Simulation summary

When Ba5(AsO4)2(SO4)S (space group No. 6) is calculated with hybrid DFT (HSE06), the calculated band gap is 3.84 eV.